First-principles data

non-crystalline In-Zn oxide of metal composition In:Zn = 2:1, In atom (bonded to 6 O; 3.95 Å from the defect) at an O vacancy holding one H (charge -1; as H on metal; the missing O was bonded to 3 In; nearest metals In at 1.8 Å, In at 2.1 Å, In at 2.7 Å, In at 3.5 Å and In at 3.6 Å) | HSE06 on r2SCAN geometries (remark: such values missed their lab check, which had only other elements; a learned potential made the glass; it may ionize in a larger cell; metals trap two of the electrons, and in HSE06 such forms are almost never as stable as charge +1) | ¹¹⁵In nuclear quadrupole coupling constant (C_Q): -179 MHz
amorphous In-Ga oxide (In:Ga = 2:1), In atom (bonded to 6 O at 2.09 to 2.42 Å), defect-free, quenched sample 8 | LAK on r2SCAN geometries (remark: such values missed their lab check, which had only other elements; a learned potential made the glass) | ¹¹⁵In nuclear quadrupole coupling constant (C_Q): -231 MHz
non-crystalline In-Zn oxide of metal composition In:Zn = 5:1, In atom (bonded to 5 O; to 6 O without the defect; 2.47 Å from the defect) at an O vacancy with one H 2.8 Å away (charge -1; as H on metal; the missing O was bonded to 2 In and 1 Zn; the metals nearest to the vacant site are In at 1.8 Å, Zn at 1.9 Å, In at 2.5 Å, Zn at 2.7 Å and In at 3.6 Å) | r2SCAN (remark: such values missed their lab check, which had only other elements; a learned potential made the glass; it may ionize in a larger cell; metals trap two of the electrons, and in HSE06 such forms are almost never as stable as charge +1) | ¹¹⁵In nuclear quadrupole coupling constant (C_Q): -281 MHz | quadrupolar asymmetry parameter ηQ: 0.52
amorphous In-Ga-Zn oxide (In:Ga:Zn = 2:1:2), In atom (bonded to 5 O and 1 H; to 6 O without the defect; 2.04 Å from the defect) at an O vacancy holding one H (charge -1; as H on metal; the missing O was bonded to 3 In and 1 Zn; nearest metals In at 1.8 Å, In at 2.2 Å, Zn at 2.2 Å, In at 2.3 Å and Zn at 3.7 Å) | HSE06 on r2SCAN geometries (remark: such values missed their lab check, which had only other elements; a learned potential made the glass; it may ionize in a larger cell; metals trap two of the electrons, and in HSE06 such forms are almost never as stable as charge +1) | ¹¹⁵In nuclear quadrupole coupling constant (C_Q): 111 MHz
non-crystalline In–Ga–Zn oxide with [In]:[Ga]:[Zn] = 10:1:1, In atom (with a share of the trapped electrons; neighbours O at 2.15, 2.20, 2.28 and 2.33 Å; nearest metal Ga at 2.78 Å; 1.67 Å from the defect) at an O vacancy (charge 0; the missing O was bonded to 2 In and 1 Ga; nearest metals In at 1.7 Å, Ga at 1.8 Å, In at 2.6 Å, Zn at 3.7 Å and Ga at 3.8 Å) | LAK on r2SCAN geometries (remark: such values missed their lab check, which had only other elements; a learned potential made the glass) | ¹¹⁵In nuclear quadrupole coupling constant (C_Q): -254 MHz | quadrupolar asymmetry parameter ηQ: 0.40
amorphous In-Ga-Zn oxide (In:Ga:Zn = 3:2:1), In atom (with a share of the trapped electrons; neighbours O at 2.11, 2.13, 2.14, 2.16 and 2.46 Å; nearest metal In at 2.96 Å; 2.21 Å from the defect) at an O vacancy with one H 2.0 Å away (charge -1; as H on metal; the missing O was bonded to 3 In and 1 Ga; the metals nearest to the vacant site are Ga at 1.8 Å, In at 1.8 Å, In at 2.2 Å, In at 2.4 Å and Ga at 3.8 Å) | HSE06 on r2SCAN geometries (remark: such values missed their lab check, which had only other elements; a learned potential made the glass; it may ionize in a larger cell; metals trap two of the electrons, and in HSE06 such forms are almost never as stable as charge +1) | ¹¹⁵In nuclear quadrupole coupling constant (C_Q): 159 MHz | quadrupolar asymmetry parameter ηQ: 0.74
non-crystalline In–Ga–Zn oxide with [In]:[Ga]:[Zn] = 3:1:2, In atom (bonded to 6 O; 3.76 Å from the defect) at interstitial H (charge -1; as H on metal; nearest metals Zn at 1.6 Å, Zn at 1.8 Å, Zn at 3.0 Å, Zn at 3.6 Å and Ga at 3.7 Å) | HSE06 on r2SCAN geometries (remark: such values missed their lab check, which had only other elements; a learned potential made the glass; usually not the lowest form at this charge; includes a lasting rearrangement of the glass) | ¹¹⁵In nuclear quadrupole coupling constant (C_Q): -143 MHz
non-crystalline In–Ga–Zn oxide with [In]:[Ga]:[Zn] = 2:1:3, In atom (bonded to 6 O at 2.06 to 2.47 Å), defect-free, quenched sample 6 | r2SCAN with semicore states (remark: such values missed their lab check, which had only other elements; a learned potential made the glass; the sign means little, as η is near 1) | ¹¹⁵In nuclear quadrupole coupling constant (C_Q): 399 MHz
non-crystalline In-Ga oxide of metal composition In:Ga = 1:2, In atom (bonded to 5 O; 2.99 Å from the defect) at interstitial H (charge -1; as a hydroxyl; nearest metals Ga at 2.5 Å, Ga at 2.6 Å, In at 2.8 Å, In at 3.0 Å and In at 3.1 Å) | LAK on r2SCAN geometries (remark: such values missed their lab check, which had only other elements; a learned potential made the glass; metals trap two of the electrons, and in HSE06 such forms are almost never as stable as charge +1; includes a lasting rearrangement of the glass) | ¹¹⁵In nuclear quadrupole coupling constant (C_Q): 200 MHz
non-crystalline In-Ga oxide of metal composition In:Ga = 3:1, In atom (bonded to 5 O; 3.51 Å from the defect) at an O vacancy holding two H (charge +2; as one H on metal and a hydroxyl; the missing O was bonded to 2 In and 2 Ga; nearest metals Ga at 1.8 Å, In at 2.4 Å, Ga at 2.4 Å, In at 2.4 Å and Ga at 3.4 Å) | LAK on r2SCAN geometries (remark: such values missed their lab check, which had only other elements; a learned potential made the glass) | ¹¹⁵In nuclear quadrupole coupling constant (C_Q): -240 MHz
non-crystalline In–Ga–Zn oxide with [In]:[Ga]:[Zn] = 2:3:1, In atom (bonded to 6 O; 3.78 Å from the defect) at an O vacancy holding one H (charge +1; as H on metal; the missing O was bonded to 2 In and 2 Ga; nearest metals In at 2.1 Å, Ga at 2.2 Å, Ga at 2.4 Å, In at 2.5 Å and Zn at 2.9 Å) | r2SCAN (remark: such values missed their lab check, which had only other elements; a learned potential made the glass) | ¹¹⁵In nuclear quadrupole coupling constant (C_Q): -132 MHz | quadrupolar asymmetry parameter ηQ: 0.57
amorphous In-Ga-Zn oxide (In:Ga:Zn = 1:3:6), In atom (bonded to 5 O at 2.10 to 2.29 Å), defect-free, quenched sample 7 | r2SCAN with semicore states (remark: such values missed their lab check, which had only other elements; a learned potential made the glass) | ¹¹⁵In nuclear quadrupole coupling constant (C_Q): 182 MHz
a-In2O3, In atom (bonded to 5 O at 2.00 to 2.18 Å), defect-free, quenched sample 7 | r2SCAN with semicore states (remark: such values missed their lab check, which had only other elements; a learned potential made the glass) | ¹¹⁵In nuclear quadrupole coupling constant (C_Q): 359 MHz
non-crystalline In-Zn oxide of metal composition In:Zn = 1:5, In atom (bonded to 4 O at 2.03 to 2.10 Å), defect-free, quenched sample 6 | r2SCAN with semicore states (remark: such values missed their lab check, which had only other elements; a learned potential made the glass) | ¹¹⁵In nuclear quadrupole coupling constant (C_Q): 265 MHz
non-crystalline In–Ga–Zn oxide with [In]:[Ga]:[Zn] = 5:1:6, In atom (bonded to 6 O; 3.81 Å from the defect) at an O vacancy holding one H (charge +1; as H on metal; the missing O was bonded to 3 In; nearest metals In at 2.1 Å, In at 2.3 Å, In at 2.5 Å, Zn at 3.4 Å and In at 3.5 Å) | LAK on r2SCAN geometries (remark: such values missed their lab check, which had only other elements; a learned potential made the glass) | ¹¹⁵In nuclear quadrupole coupling constant (C_Q): 215 MHz
non-crystalline In-Zn oxide of metal composition In:Zn = 1:1, In atom (bonded to 5 O; 3.67 Å from the defect) at an O vacancy with one H 3.6 Å away (charge -1; as H on metal; the missing O was bonded to 1 In and 3 Zn; the metals nearest to the vacant site are In at 2.0 Å, Zn at 2.1 Å, In at 2.4 Å, In at 2.6 Å and Zn at 3.1 Å) | LAK on r2SCAN geometries (remark: such values missed their lab check, which had only other elements; a learned potential made the glass; it may ionize in a larger cell; metals trap two of the electrons, and in HSE06 such forms are almost never as stable as charge +1) | ¹¹⁵In nuclear quadrupole coupling constant (C_Q): -171 MHz
non-crystalline In–Ga–Zn oxide with [In]:[Ga]:[Zn] = 3:1:1, In atom (bonded to 5 O at 2.04 to 2.21 Å), defect-free, quenched sample 8 | LAK on r2SCAN geometries (remark: such values missed their lab check, which had only other elements; a learned potential made the glass) | ¹¹⁵In nuclear quadrupole coupling constant (C_Q): 86 MHz
non-crystalline In–Ga–Zn oxide with [In]:[Ga]:[Zn] = 1:4:1, In atom (bonded to 5 O; 3.12 Å from the defect) at interstitial H (charge -1; as H on metal; nearest metals Ga at 1.6 Å, Ga at 2.1 Å, In at 3.1 Å, Ga at 3.3 Å and Ga at 3.4 Å) | HSE06 on r2SCAN geometries (remark: such values missed their lab check, which had only other elements; a learned potential made the glass; usually not the lowest form at this charge; includes a lasting rearrangement of the glass) | ¹¹⁵In nuclear quadrupole coupling constant (C_Q): 121 MHz
non-crystalline In–Ga–Zn oxide with [In]:[Ga]:[Zn] = 1:2:1, In atom (with a share of the trapped electrons; neighbours O at 2.06, 2.14, 2.26 and 2.35 Å; nearest metal Ga at 2.60 Å; 3.8 Å from the defect) at interstitial H (charge -1; as a hydroxyl; nearest metals Zn at 2.3 Å, Zn at 2.4 Å, Zn at 2.6 Å, Ga at 2.8 Å and Ga at 3.5 Å) | LAK on r2SCAN geometries (remark: such values missed their lab check, which had only other elements; a learned potential made the glass; metals trap two of the electrons, and in HSE06 such forms are almost never as stable as charge +1; includes a lasting rearrangement of the glass) | ¹¹⁵In nuclear quadrupole coupling constant (C_Q): -373 MHz | quadrupolar asymmetry parameter ηQ: 0.58
non-crystalline In-Ga oxide of metal composition In:Ga = 1:5, In atom (bonded to 5 O at 2.01 to 2.23 Å), defect-free, quenched sample 5 | LAK on r2SCAN geometries (remark: such values missed their lab check, which had only other elements; a learned potential made the glass) | ¹¹⁵In nuclear quadrupole coupling constant (C_Q): -270 MHz
InGaZnO4 (amorphous, quench rate = 3 K/ps), In atom (bonded to 5 O; 3.90 Å from the defect) at an O vacancy with one H 2.1 Å away (charge -1; as H on metal; the missing O was bonded to 2 In, 1 Ga and 1 Zn; the metals nearest to the vacant site are In at 1.3 Å, In at 2.1 Å, Ga at 2.3 Å, Zn at 2.7 Å and Ga at 3.4 Å) | LAK on r2SCAN geometries (remark: such values missed their lab check, which had only other elements; a learned potential made the glass; metals trap two of the electrons, and in HSE06 such forms are almost never as stable as charge +1) | ¹¹⁵In nuclear quadrupole coupling constant (C_Q): -240 MHz
non-crystalline In-Zn oxide of metal composition In:Zn = 1:3, In atom (bonded to 6 O at 2.12 to 2.43 Å), defect-free, quenched sample 5 | r2SCAN with semicore states (remark: such values missed their lab check, which had only other elements; a learned potential made the glass) | ¹¹⁵In nuclear quadrupole coupling constant (C_Q): 265 MHz
non-crystalline In–Ga–Zn oxide with [In]:[Ga]:[Zn] = 4:1:1, In atom (neighbours O at 2.09, 2.09, 2.13, 2.15, 2.29 and 2.48 Å; nearest metal Zn at 2.98 Å; 3.23 Å from the defect) at interstitial H (charge +1; as a hydroxyl; nearest metals In at 2.7 Å, Zn at 2.7 Å, Zn at 2.8 Å, In at 2.8 Å and In at 2.9 Å) | r2SCAN (remark: such values missed their lab check, which had only other elements; a learned potential made the glass) | ¹¹⁵In nuclear quadrupole coupling constant (C_Q): -176 MHz | quadrupolar asymmetry parameter ηQ: 0.55